Simulation summary

crystal & symmetry & method & result \\
\hline
YFeRhSi2 & I-4m2, No. 119 & DFT (r2SCAN) & number of electrons in occupied 4d states per Y atom 2.1; DOS-weighted average of E − EF over occupied Y 4d states -2.83 eV; number of electrons in occupied 3d states per Fe atom 7.0; DOS-weighted average of E − EF over occupied Fe 3d states -1.90 eV; number of electrons in occupied 4d states per Rh atom 8.4; DOS-weighted average of E − EF over occupied Rh 4d states -3.46 eV \\
SrPdSn & Pnma, No. 62 & DFT (r2SCAN) & number of electrons in occupied 4d states per Pd atom 9.5; DOS-weighted average of E − EF over occupied Pd 4d states -3.03 eV; number of electrons in occupied 5s states per Sn atom 1.6; DOS-weighted average of E − EF over occupied Sn 5s states -7.40 eV; number of electrons in occupied 5p states per Sn atom 3.2; DOS-weighted average of E − EF over occupied Sn 5p states -2.33 eV \\
Cr4AsP3 & Pmm2 & DFT (r2SCAN) & elastic shear modulus 71.6 GPa; Young's modulus (Y) 176 GPa; Poisson ratio 0.23; volumetric mass density 5.19 g/cc; bulk modulus −V(∂P/∂V) 105 GPa; universal elastic anisotropy (AU) 1.3 \\
InSeS & P21/c, No. 14 & hybrid DFT (HSE06) & theoretical Eg^dir 2.41 eV; theoretical SOC-corrected band gap 2.09 eV \\